Simulation summary

Formula	System	Functional	Silicon–chlorine distance for the bond that the reaction forms [Å]	Si-Cl Mayer bond order (bond formed by the reaction)
encounter complex for gas-phase conversion of ReCl5 and SiH2Cl2 into ReHCl4 and SiHCl3 by ligand exchange	on the triplet surface	ωB97X-D3(BJ)	3.46	0.04
the reactant complex of the gas-phase ligand exchange Ni(tmeda)Cl2 + SiH(CH3)3 → NiH(tmeda)Cl + SiCl(CH3)3	triplet; tmeda: tetramethylethylenediamine	ωB97X-D3(BJ)	3.55	0.02